Calculated properties

crystal	symmetry	system	functional	result	expt.
trigonal C1 Ge1	P3m1, no. 156	-4.5% biaxial strain parallel to (0001)	r²SCAN	strain normal to the (0001) plane 1.069 %	-
anatase HfO2	-	-	vdW-DF-C09	calculated band gap 4.30 eV	HfO2 (phase not stated): band gap 6.0 eV (gate oxide)
HfTiZr2O8	I-42m	-	r²SCAN	calculated smallest direct gap 4.064 eV	-
ZrV2SSe5	P3m1	-	r²SCAN	density of states within about 0.2 eV of the Fermi level 0.402 states/eV per atom; spin polarisation near the Fermi level 70.49 %; largest spin moment on one atom 1.368 μB	-
cubic Li2 O1	Pn-3m, no. 224	-	PET-OMAD-S (machine-learned potential)	lowest optical phonon at the zone centre (negative if imaginary) -85.18 cm⁻¹	-
orthorhombic Mo1 S6 W1	Amm2, no. 38	-	rVV10	lowest optical phonon at the zone centre (negative if imaginary) -100.8 cm⁻¹	-
rhombohedral Al1 In1 N4 Sc2	R-3m, no. 166	ε_biax = +2.4% in the (0001) plane, all other strains zero	LDA (VWN)	calculated band gap 1.29 eV	-
L12 Fe3Pt	Pm-3m	-	MS2	magnetic moment 2.18 μB per atom	saturation moment per atom 2.24 μB (Cu3Au type, 0 K, ordered state)